DFT results

HSE06+D3(BJ) predicts that GeS6Sn2 in R-3 has an energy of formation of -0.54 eV per atom.